First-principles data

Calculations on NaAuSe (P4/nmm, tetragonal) with WC (remark: without LO-TO splitting) yield a highest phonon wavenumber at q = 0 (without LO–TO splitting) of 183 cm-1.